Calculations on CsK2InCl6 in R3 with LDA yield an enthalpy of formation of -1.86 eV/atom.
Calculations on BaCuSn in P4/nmm with r2SCAN+SOC yield a volume of 28.9 Å³ per atom.
With TASK, we obtain for AgCuAl2O4 in P-6m2 ((0001) in-plane biaxial strain of -2.4%) a calculated energy band gap of 1.58 eV.
Calculations on Ta3Zr2CN4 in P3m1 with SevenNet-l3i5 (machine-learned potential) yield a Hill shear modulus of 149.5 GPa, a Young's modulus E in the Hill approximation of 386.0 GPa, a stiffness matrix element C11 of 500.4 GPa, a stiffness matrix element C12 of 200.7 GPa, a stiffness matrix element C13 of 179.9 GPa and a stiffness matrix element C33 of 666.9 GPa.
With r2SCAN, we obtain for PtSi2 in Pnnm a density of electronic states g(E) within roughly 0.2 eV on either side of the Fermi level of 0.300 states/eV per atom.
With PET-OMat-S (machine-learned potential), we obtain for AgCuZnTiSe4 in I-4 a stiffness matrix element C44 of 16.88 GPa, a Hill-averaged Poisson ratio of 0.387, a polycrystalline longitudinal sound velocity of 3.799 km s⁻¹, an isotropic aggregate V_S of 1.629 km s⁻¹ and a Debye temperature from elastic constants of 189.9 K.
Calculations on CrB2 (chromium diboride) in P63/mmc with HSE06 yield an enthalpy of formation of -0.08 eV/atom. As measured, CrB2 (hexagonal, P6/mmm) has a formation enthalpy of -30 kcal/mol, or -0.434 eV/atom.
With LC-ωPBE, we obtain for RbK3Na2Sb2 in P3m1 a calculated energy band gap of 4.92 eV.